| Compound | Symmetry | System | Functional | Remark | Result |
|---|---|---|---|---|---|
| A15 V3Ga | Pm-3n | Al substituting for Ga, 1 in 8 | PBE | doubtful | electronic DOS in a window of about ±0.4 eV centered on the Fermi energy 1.461 states/eV per atom; spin polarization around the Fermi energy -6.07 %; total spin magnetic moment of the cell 5.723 Bohr magnetons |
| MoVS4 | P-6m2 | Mo-site Nb (Nb_{Mo}), 1 in 4 | PBE | - | electronic DOS in a window of about ±0.4 eV centered on the Fermi energy 0.387 states/eV per atom; spin polarization around the Fermi energy -20.34 %; total spin magnetic moment of the cell 3.274 Bohr magnetons; largest atomic spin magnetic moment 0.986 Bohr magnetons |